Computed values

Al2CeIn6Pd2 [C2/m]
functional: DFT-PBEsol
mean interatomic distance between aluminum and its 7 nearest neighbouring atoms: 2.848 Å
mean interatomic distance between indium and its 7 nearest neighbouring atoms: 2.933 Å